DFT results

## rhombohedral BiAlO₃ in R3c, no. 161
Boltzmann equation in r2SCAN results
relative coherence contribution to the lattice thermal conductivity at 300 K (BTE, r2SCAN): 12.04 %
ratio of the largest to the smallest principal lattice thermal conductivity at 300 K calculated with r2SCAN: 1.09
lowest directional κL at 300 K (r2SCAN): 4.66 W/(m K)
mode-averaged phonon linewidth normalized by frequency at 300 K with the r2SCAN meta-GGA: 3.7 %
directionally averaged lattice thermal conductivity κL at 300 K from the r2SCAN phonon BTE: 4.80 W/(m K)

## MgTe in F4̄3m, no. 216
Boltzmann equation in r2SCAN+rVV10 results
relative coherence contribution to the lattice thermal conductivity at 300 K (BTE, r2SCAN): 1.00 %
r2SCAN Boltzmann-transport lattice thermal conductivity anisotropy (highest/lowest direction) at 300 K: 1.00
lowest directional κL at 300 K (r2SCAN, phonon BTE): 15.24 W/(m K)
average phonon broadening relative to mode frequency at 300 K from the BTE with the r2SCAN functional: 0.80 %
average κ_lat (r2SCAN+vdW, 300 K): 15.24 W/(m K)

## ZrOTe in P4/nmm, no. 129
Boltzmann equation in r2SCAN+rVV10 results
relative coherence contribution to the lattice thermal conductivity at 300 K (BTE, r2SCAN): 1.10 %
r2SCAN Boltzmann-transport lattice thermal conductivity anisotropy (highest/lowest direction) at 300 K: 6.50
lowest directional κL at 300 K (r2SCAN, phonon BTE): 2.09 W/(m K)
average phonon broadening relative to mode frequency at 300 K from the BTE with the r2SCAN functional: 1.74 %
average κ_lat (r2SCAN+vdW, 300 K): 9.75 W/(m K)

## La₃AlS₆ in Cmc2₁, no. 36
Boltzmann equation in r2SCAN results
relative coherence contribution to the lattice thermal conductivity at 300 K (BTE, r2SCAN): 5.81 %
r2SCAN Boltzmann-transport lattice thermal conductivity anisotropy (highest/lowest direction) at 300 K: 1.46
lowest directional κL at 300 K (r2SCAN, phonon BTE): 2.40 W/(m K)
average phonon broadening relative to mode frequency at 300 K from the BTE with the r2SCAN functional: 1.69 %
directionally averaged lattice thermal conductivity κL at 300 K from the r2SCAN phonon BTE: 2.97 W/(m K)